First-principles data

| Crystal | Symmetry | Case | Theory | Result |
|---|---|---|---|---|
| VAu4 | I4/m | (110) surface, 4.5 Å film | PBEsol | density of states within about 0.2 eV of the Fermi level 0.885 states/eV per atom; spin polarisation near the Fermi level 66.47 %; largest spin moment on one atom 1.898 μB |
| NiSi2 | Fm-3m | (111) surface, 9.4 Å film | PBEsol | density of states within about 0.2 eV of the Fermi level 0.359 states/eV per atom |
| CoRe₃(10-10) slab | No. 194 | 9.2 Å film | LDA | density of states within about 0.2 eV of the Fermi level 0.893 states/eV per atom |
| VNb₂Si₆ | No. 21 | - | PBEsol | density of states within about 0.2 eV of the Fermi level 0.446 states/eV per atom; shear modulus (Hill average) 147.9 GPa; Young's modulus (Hill average) 350.6 GPa |
| HfTe₂ | No. 164 | two-dimensional crystal, 2 layers | vdW-DF-cx | density of states within about 0.2 eV of the Fermi level 0.277 states/eV per atom |
| Ru₄Nb₃Ta(010) slab | No. 65 | 12.0 Å film | RPBE | density of states within about 0.2 eV of the Fermi level 0.897 states/eV per atom |
| Ti2Ag | I4/mmm | - | PBE | density of states within about 0.2 eV of the Fermi level 0.731 states/eV per atom; mean Fermi velocity 3.274 10⁵ m/s |
| omega-phase Ti | - | - | WC | density of states within about 0.2 eV of the Fermi level 0.986 states/eV per atom |
| IrPd | R-3m | (11-20) surface, 9.5 Å film | PBE | density of states within about 0.2 eV of the Fermi level 1.601 states/eV per atom |
| 1T-TaS₂ | - | two-dimensional crystal, 2 layers | PBE+D3(BJ) | density of states within about 0.2 eV of the Fermi level 0.487 states/eV per atom |
| NiCoSi₄(10-10) slab | No. 166 | 6.5 Å film | LDA | density of states within about 0.2 eV of the Fermi level 0.519 states/eV per atom |
| ReMoSe₄ | No. 8 | two-dimensional crystal, 1 layer | rev-vdW-DF2 | density of states within about 0.2 eV of the Fermi level 0.426 states/eV per atom |